Simulation summary

According to r²SCAN, Na3RuO4 (space group C2/m) has a root-mean-square displacement of oxygen atoms along a at 298 K of 0.083 Å, a √⟨u_b²⟩ of O at 298 K of 0.080 Å and an rms thermal displacement of O atoms parallel to c at 298 K of 0.083 Å.
According to r²SCAN, CoYC (space group P4₂/mmc) has an rms thermal displacement of Y atoms parallel to c at 298 K of 0.065 Å, a root mean square atomic displacement (Y, ⊥ c, 298 K) of 0.074 Å, an rms thermal displacement of Co atoms parallel to c at 298 K of 0.086 Å, a root mean square atomic displacement (Co, ⊥ c, 298 K) of 0.072 Å, an rms thermal displacement of C atoms parallel to c at 298 K of 0.080 Å and a root mean square atomic displacement (C, ⊥ c, 298 K) of 0.070 Å.
At the r²SCAN level, Ir₂CaO₆ (space group Pnma) shows a root-mean-square displacement of oxygen atoms along a at 298 K of 0.077 Å, a √⟨u_b²⟩ of O at 298 K of 0.073 Å and an rms thermal displacement of O atoms parallel to c at 298 K of 0.075 Å.
At the r²SCAN level, GaMg₂CuSe₄ (space group I-42m) shows an rms thermal displacement of Cu atoms parallel to c at 298 K of 0.149 Å, a root mean square atomic displacement (Cu, ⊥ c, 298 K) of 0.138 Å, an rms thermal displacement of Mg atoms parallel to c at 298 K of 0.117 Å, a root mean square atomic displacement (Mg, ⊥ c, 298 K) of 0.119 Å, an rms thermal displacement of Ga atoms parallel to c at 298 K of 0.103 Å and a root mean square atomic displacement (Ga, ⊥ c, 298 K) of 0.105 Å.
According to r²SCAN, CaMnOSe (space group Cmc21) has a root-mean-square displacement of calcium atoms along a at 298 K of 0.092 Å, a √⟨u_b²⟩ of Ca at 298 K of 0.107 Å, an rms thermal displacement of Ca atoms parallel to c at 298 K of 0.096 Å, a root-mean-square displacement of manganese atoms along a at 298 K of 0.109 Å, a √⟨u_b²⟩ of Mn at 298 K of 0.108 Å and an rms thermal displacement of Mn atoms parallel to c at 298 K of 0.109 Å.
According to r²SCAN, silicon dioxide (SiO₂) (space group I-42d) has an rms thermal displacement of Si atoms parallel to c at 298 K of 0.080 Å, a root mean square atomic displacement (Si, ⊥ c, 298 K) of 0.083 Å, an rms thermal displacement of O atoms parallel to c at 298 K of 0.119 Å and a root mean square atomic displacement (O, ⊥ c, 298 K) of 0.110 Å.
According to r²SCAN, Naples yellow (Pb₂Sb₂O₇) (space group Ima2) has a root-mean-square displacement of oxygen atoms along a at 298 K of 0.096 Å, a √⟨u_b²⟩ of O at 298 K of 0.092 Å and an rms thermal displacement of O atoms parallel to c at 298 K of 0.086 Å.
According to r²SCAN, InGeIrO6 (space group P-31c) has an rms thermal displacement of In atoms parallel to c at 298 K of 0.061 Å, a root mean square atomic displacement (In, ⊥ c, 298 K) of 0.063 Å, an rms thermal displacement of Ge atoms parallel to c at 298 K of 0.071 Å, a root mean square atomic displacement (Ge, ⊥ c, 298 K) of 0.056 Å, an rms thermal displacement of Ir atoms parallel to c at 298 K of 0.057 Å and a root mean square atomic displacement (Ir, ⊥ c, 298 K) of 0.049 Å.
At the r²SCAN level, AlBiAg₂S₄ (space group Pmn2₁) shows a root-mean-square displacement of silver atoms along a at 298 K of 0.184 Å, a √⟨u_b²⟩ of Ag at 298 K of 0.192 Å, an rms thermal displacement of Ag atoms parallel to c at 298 K of 0.185 Å, a root-mean-square displacement of bismuth atoms along a at 298 K of 0.116 Å, a √⟨u_b²⟩ of Bi at 298 K of 0.158 Å and an rms thermal displacement of Bi atoms parallel to c at 298 K of 0.162 Å.
According to r²SCAN, Pt₂MgBa₃O₉ (space group P6₃/mmc) has an rms thermal displacement of Ba atoms parallel to c at 298 K of 0.095 Å, a root mean square atomic displacement (Ba, ⊥ c, 298 K) of 0.084 Å, an rms thermal displacement of Mg atoms parallel to c at 298 K of 0.075 Å, a root mean square atomic displacement (Mg, ⊥ c, 298 K) of 0.075 Å, an rms thermal displacement of Pt atoms parallel to c at 298 K of 0.064 Å and a root mean square atomic displacement (Pt, ⊥ c, 298 K) of 0.062 Å.
At the r2SCAN+rVV10 level, defect chalcopyrite cadmium indium telluride shows an rms thermal displacement of Cd atoms parallel to c at 298 K of 0.148 Å, a root mean square atomic displacement (Cd, ⊥ c, 298 K) of 0.143 Å, an rms thermal displacement of In atoms parallel to c at 298 K of 0.127 Å, a root mean square atomic displacement (In, ⊥ c, 298 K) of 0.135 Å, an rms thermal displacement of Te atoms parallel to c at 298 K of 0.127 Å and a root mean square atomic displacement (Te, ⊥ c, 298 K) of 0.128 Å.
At the r2SCAN+rVV10 level, cuprous sulfate (Cu₂SO₄) (space group Fddd) shows a root-mean-square displacement of oxygen atoms along a at 298 K of 0.147 Å, a √⟨u_b²⟩ of O at 298 K of 0.094 Å and an rms thermal displacement of O atoms parallel to c at 298 K of 0.144 Å.
According to r²SCAN, ordered NiGe₀.₅Si₀.₅ (space group P2₁/m) has a root-mean-square displacement of silicon atoms along a at 298 K of 0.071 Å, a √⟨u_b²⟩ of Si at 298 K of 0.072 Å and an rms thermal displacement of Si atoms parallel to c at 298 K of 0.074 Å.
According to r2SCAN+U, FeAu3O6 (space group C2/m) has a root-mean-square displacement of oxygen atoms along a at 298 K of 0.097 Å, a √⟨u_b²⟩ of O at 298 K of 0.072 Å and an rms thermal displacement of O atoms parallel to c at 298 K of 0.103 Å.
According to r²SCAN, anhydrite (CaSO4) (space group Cmcm) has a root-mean-square displacement of calcium atoms along a at 298 K of 0.099 Å, a √⟨u_b²⟩ of Ca at 298 K of 0.081 Å, an rms thermal displacement of Ca atoms parallel to c at 298 K of 0.083 Å, a root-mean-square displacement of sulfur atoms along a at 298 K of 0.083 Å, a √⟨u_b²⟩ of S at 298 K of 0.071 Å and an rms thermal displacement of S atoms parallel to c at 298 K of 0.080 Å.
According to r²SCAN, Zn₅Ca (space group P6/mmm) has an rms thermal displacement of Ca atoms parallel to c at 298 K of 0.114 Å, a root mean square atomic displacement (Ca, ⊥ c, 298 K) of 0.095 Å, an rms thermal displacement of Zn atoms parallel to c at 298 K of 0.087 Å and a root mean square atomic displacement (Zn, ⊥ c, 298 K) of 0.110 Å.
According to r²SCAN, RhAsS (space group Pca2₁) has a root-mean-square displacement of sulfur atoms along a at 298 K of 0.060 Å, a √⟨u_b²⟩ of S at 298 K of 0.060 Å and an rms thermal displacement of S atoms parallel to c at 298 K of 0.061 Å.
At the r²SCAN level, AlNbO4 (space group Pbcn) shows a root-mean-square displacement of aluminum atoms along a at 298 K of 0.065 Å, a √⟨u_b²⟩ of Al at 298 K of 0.058 Å, an rms thermal displacement of Al atoms parallel to c at 298 K of 0.056 Å, a root-mean-square displacement of niobium atoms along a at 298 K of 0.054 Å, a √⟨u_b²⟩ of Nb at 298 K of 0.054 Å and an rms thermal displacement of Nb atoms parallel to c at 298 K of 0.060 Å.
At the r2SCAN+U level, NiLaSrO₄ (space group Cmcm) shows a root-mean-square displacement of nickel atoms along a at 298 K of 0.051 Å, a √⟨u_b²⟩ of Ni at 298 K of 0.066 Å, an rms thermal displacement of Ni atoms parallel to c at 298 K of 0.051 Å, a root-mean-square displacement of oxygen atoms along a at 298 K of 0.091 Å, a √⟨u_b²⟩ of O at 298 K of 0.093 Å and an rms thermal displacement of O atoms parallel to c at 298 K of 0.091 Å.
At the r2SCAN+rVV10 level, AlHg₂AgTe₄ (space group I-42m) shows an rms thermal displacement of Ag atoms parallel to c at 298 K of 0.181 Å, a root mean square atomic displacement (Ag, ⊥ c, 298 K) of 0.186 Å, an rms thermal displacement of Hg atoms parallel to c at 298 K of 0.195 Å, a root mean square atomic displacement (Hg, ⊥ c, 298 K) of 0.191 Å, an rms thermal displacement of Al atoms parallel to c at 298 K of 0.122 Å and a root mean square atomic displacement (Al, ⊥ c, 298 K) of 0.129 Å.
According to r2SCAN+rVV10, iron(III) hypophosphite (Fe(H₂PO₂)₃) (space group R-3) has an rms thermal displacement of O atoms parallel to c at 298 K of 0.103 Å and a root mean square atomic displacement (O, ⊥ c, 298 K) of 0.138 Å.
According to r²SCAN, stannite-type SnFeAg₂S₄ has an rms thermal displacement of Ag atoms parallel to c at 298 K of 0.147 Å, a root mean square atomic displacement (Ag, ⊥ c, 298 K) of 0.191 Å, an rms thermal displacement of Fe atoms parallel to c at 298 K of 0.131 Å, a root mean square atomic displacement (Fe, ⊥ c, 298 K) of 0.113 Å, an rms thermal displacement of Sn atoms parallel to c at 298 K of 0.114 Å and a root mean square atomic displacement (Sn, ⊥ c, 298 K) of 0.109 Å.
At the r²SCAN level, SrZrP₂O₈ (space group P-1) shows a root-mean-square displacement of strontium atoms along a at 298 K of 0.110 Å, a √⟨u_b²⟩ of Sr at 298 K of 0.083 Å, an rms thermal displacement of Sr atoms parallel to c at 298 K of 0.108 Å, a root-mean-square displacement of zirconium atoms along a at 298 K of 0.065 Å, a √⟨u_b²⟩ of Zr at 298 K of 0.071 Å and an rms thermal displacement of Zr atoms parallel to c at 298 K of 0.070 Å.
At the r²SCAN level, VKOF₄ (space group P2₁/c) shows a root-mean-square displacement of oxygen atoms along a at 298 K of 0.214 Å, a √⟨u_b²⟩ of O at 298 K of 0.169 Å, an rms thermal displacement of O atoms parallel to c at 298 K of 0.140 Å, a root-mean-square displacement of fluorine atoms along a at 298 K of 0.175 Å, a √⟨u_b²⟩ of F at 298 K of 0.163 Å and an rms thermal displacement of F atoms parallel to c at 298 K of 0.161 Å.